First-principles data

compound	symmetry	functional	result
Zn5Se4Te	R3m	Stillinger-Weber (force field)	C44 24.48 GPa; ν (Hill average) 0.315; longitudinal wave speed c_L in a polycrystal 4.673 km/s; aggregate shear-wave velocity V_S 2.429 km/s; Debye temperature derived from elastic moduli 280.5 K
Rb2Li2ZrTe4	C222, orthorhombic	DFT-PBEsol	compression modulus 14 GPa
MgHfZnGa	Pmmm	SCAN+rVV10	volume per atom 17 Å³ per atom
Ag3Te2	P4mm	DFT-r2SCAN	DOS within ~0.2 eV of E_F 0.501 states/eV per atom; isotropically averaged Drude plasma energy 3.277 eV; Drude plasma frequency for light polarized in the basal plane 3.541 eV; ħω_p,c 2.672 eV; ⟨ρλ⟩ (orientational average) 24.49 10⁻¹⁶ Ω m²; in-plane ρλ product 21.99 10⁻¹⁶ Ω m²
HfZrSiGeO8	I-4m2, tetragonal	r2SCAN+D3(BJ)-ATM	electron effective mass m* 2.18 mₑ
Na2CdCl4	Cmmm, orthorhombic	WC	volume per atom 25 Å³ per atom
CsIrTe2	P-3m1, trigonal	DFT-r2SCAN	minimum optical phonon frequency ω_min at the Γ point (imaginary modes negative) 50.25 cm⁻¹; relative permittivity ε_r (electronic contribution, averaged over directions) 10.55; mean long-wavelength refractive index 3.248
YRe2Ga2C	P4/mmm, tetragonal	DFT-HSE06	compression modulus 193 GPa